Simulation summary

1. Nb$_{2}$CN [P$\bar{6}$m2, hexagonal], neutral antisite N on the C sublattice, supercell size: 32 atoms, reference: pure elements: r2SCAN defect formation enthalpy ΔH$_{f}$ -1.47 eV
2. MoNiB2 [Pnma], (001) surface, 8.9 Å film: r2SCAN specific surface energy 2.24 J/m²
3. kesterite-type ZnCu$_{2}$GeTe$_{4}$, Mn-on-Zn substitution, 1/4 substitution: BEEF-vdW (remark: doubtful: it includes the strain energy of another functional's geometry) substitution energy E$_{sub}$ 0.48 eV
4. Sn$_{2}$Mn$_{2}$Cu [Pmma, orthorhombic], Al-on-Sn substitution (6-fold site), 12.5% Al doping: r2SCAN a 5.372 Å, unit cell dimension b 4.294 Å, lattice parameter c 7.568 Å, ⟨d$_{NN}$⟩ (dopant site, 6-fold coordination) 2.657 Å, lattice volume change on a per-atom basis -1.659 %
5. Sn$_{3}$Ge$_{3}$Si$_{8}$ [R3m, rhombohedral], neutral missing Sn atom (site 1 of 3), supercell size: 42 atoms, reference: pure elements: LDA (remark: doubtful: it includes the strain energy of another functional's geometry) defect formation enthalpy ΔH$_{f}$ 2.51 eV
6. (001) Sn$_{6}$Cu$_{3}$Co surface [P2$_{1}$/c, monoclinic], 9.1 Å thin film: r²SCAN+rVV10 computed bandgap 0.00 eV
7. (101) Pd$_{4}$SrSi$_{4}$ surface [I4/m, tetragonal], 8.0 Å thin film: mBEEF (remark: doubtful: it includes the strain energy of another functional's geometry) specific surface energy 1.27 J/m²
8. (001) scheelite-type calcium molybdenum oxide surface [I4$_{1}$/a, tetragonal], 5.7 Å thin film: PBEsol conduction band minimum below the vacuum level 3.73 eV
9. MgCdZnS3 [Cm], neutral S vacancy (next to 1 Cd, 2 Mg and 1 Zn), 36-atom cell, from the pure elements: PBEsol defect formation enthalpy ΔH$_{f}$ 3.46 eV
10. (001) Zn$_{3}$Tb surface [Pnma, orthorhombic], 4.9 Å thin film: PBEsol electron work function 3.08 eV
11. Al$_{2}$B$_{6}$N$_{5}$P$_{3}$ [P3m1, trigonal], S-on-P substitution (site 1 of 3), 16.7% S doping: r2SCAN (remark: doubtful) net magnetic moment of the simulation cell (spin only) 0.187 Bohr magnetons, largest on-site spin moment 0.020 Bohr magnetons
12. MgFe$_{2}$MnN [P4/mmm, tetragonal]: PET-OMat-S (machine-learned potential) mean atomic volume 11.2 Å3/atom
13. AgPd$_{2}$Sc$_{2}$ [P4/mbm, tetragonal], neutral B interstitial, supercell size: 30 atoms, reference: pure elements: r2SCAN defect formation enthalpy ΔH$_{f}$ 1.02 eV
14. (11$\bar{2}$0) ZnCd$_{2}$MgS$_{4}$ surface [R3m, rhombohedral], 8.0 Å thin film: HISS (remark: doubtful: it includes the strain energy of another functional's geometry) specific surface energy 0.47 J/m²
15. Sn$_{4}$S$_{3}$Se$_{4}$Te [Pm, monoclinic], neutral antisite S on the Se sublattice (site 2 of 4), supercell size: 24 atoms, reference: pure elements: HSE06+D3(BJ) (remark: doubtful: it includes the strain energy of another functional's geometry) defect formation enthalpy ΔH$_{f}$ -0.16 eV
16. (10$\bar{1}$0) Pb$_{2}$MgS$_{3}$ surface [P$\bar{3}$m1, trigonal], 13.8 Å thin film: LDA (remark: doubtful: it includes the strain energy of another functional's geometry) specific surface energy 0.76 J/m²
17. AlFeCo$_{2}$ [Fm$\bar{3}$m, cubic], Li-on-Fe substitution, 1/8 substitution: PET-OMat-S (machine-learned potential) substitution energy E$_{sub}$ 0.66 eV
18. praseodymium oxytelluride [I4/mmm, tetragonal]: r2SCAN net spin moment 0.80 μB/atom
19. Ge$_{4}$SSe$_{2}$Te [Pm, monoclinic], 2D sheet, 2 ML: r²SCAN+rVV10+SOC computed minimum direct energy gap 1.246 eV
20. (010) AuLa$_{4}$Br$_{5}$ surface [C2/m, monoclinic], 8.1 Å thin film: r²SCAN+SOC (remark: doubtful: it includes the strain energy of another functional's geometry) specific surface energy 0.58 J/m²
21. Al$_{2}$Zn$_{2}$Ca [Cmme, orthorhombic], Ge-on-Al substitution (5-fold site), 1/12 substitution: HSE06 density of states N(E) averaged over approximately E$_{F}$ ± 0.4 eV 0.282 states/eV per atom
22. h-RuScSi: HSE06 density of states N(E) averaged over approximately E$_{F}$ ± 0.2 eV 0.133 states/eV per atom
23. (101) Zn$_{5}$Hf$_{4}$Sc surface [P4/mmm, tetragonal], 9.6 Å thin film: OFR2 density of states N(E) averaged over approximately E$_{F}$ ± 0.2 eV 0.928 states/eV per atom
24. stannite Cu2ZnSiTe4 [I-42m], Ge substituting for Cu, 1 in 10: PBEsol (remark: doubtful) substitution energy E$_{sub}$ 1.69 eV
25. K2Hg2SO3Cl4 [P21/m], neutral S-on-Hg antisite (next to 2 Cl), 24-atom cell, from the pure elements: SCAN+rVV10 (remark: doubtful: it includes the strain energy of another functional's geometry) defect formation enthalpy ΔH$_{f}$ 2.74 eV
26. Ga$_{2}$InAsSb$_{2}$ [P3m1, trigonal], Si-on-Ga substitution (site 2 of 4), 1/12 substitution: WC (remark: doubtful: it includes the strain energy of another functional's geometry) substitution energy E$_{sub}$ 1.06 eV
27. (100) Sc$_{2}$Se$_{2}$Te surface [Immm, orthorhombic], 7.8 Å thin film: PET-OMAD-S (machine-learned potential) specific surface energy 0.81 J/m²
28. ZrHf$_{2}$Al$_{4}$C$_{6}$ [R3m, rhombohedral], Si-on-C substitution (site 2 of 6), 1/24 substitution: PBEsol (remark: doubtful) substitution energy E$_{sub}$ 3.07 eV
29. NbMgCaN$_{3}$ [C2, monoclinic]: MS1 (remark: doubtful: the cell and its end members may not have kept one structure) mixing energy relative to Ca$_{2}$NbN$_{3}$ and Mg$_{2}$NbN$_{3}$ in the C2/c structure 79.03 meV atom⁻¹
30. chalcopyrite zinc tin nitride, As-on-N substitution, 1/16 substitution: PBEsol substitution energy E$_{sub}$ 1.48 eV
31. In$_{7}$AsSb$_{6}$ [I$\bar{4}$m2, tetragonal]: SOGGA11 computed E$_{gap}$ (HOMO-LUMO) 0.045 eV
32. 1T-hafnium(IV) telluride [P$\bar{3}$m1, trigonal], Rh-on-Hf substitution, 1/9 substitution: rVV10 substitution energy E$_{sub}$ 1.74 eV